When the (Sn_Hf + La_Hf) complex in monoclinic hafnium dioxide (space group #14) (charge 0, spin 1/2, about C1 symmetry, nucleus: La with 7 O at 2.23 to 2.48 Å, part of the defect, 4.45 Å from the atom with the most spin) is calculated with r2SCAN on HSE06 geometries, the integrated spin magnetization in the atom's Voronoi volume is 0.016 electrons.

We ran r2SCAN on HSE06 geometries on Zr_Ga in zinc blende gallium monoarsenide (charge 0, spin 1/2, about D2 symmetry, nucleus: Ga with 4 As at 2.45 Å, 8.03 Å from the atom with the most spin, mean of 4 alike) (remark: another electronic state than HSE06's) and found that its integrated spin magnetization in the atom's Voronoi volume is 0.000 electrons.